Simulation summary

amorphous HfO₂ sandwiched between W(110) electrodes with 6.2 additional O atoms/nm², W atom (bonded to 2 O at 2.20 to 2.35 Å, 9 W at 2.66 to 3.27 Å and 1 Al at 2.70 Å; bonded to the added Al; in the electrode's outer plane) at Al on W's site (in the electrode's outer plane) in a stack by r2SCAN ΔSCF (remark: atoms' shifts narrowly missed their lab check; one small model of the interface; the stack has a lower, rebuilt form) => W 4f CLS vs. the same atom with the defect absent -0.25 eV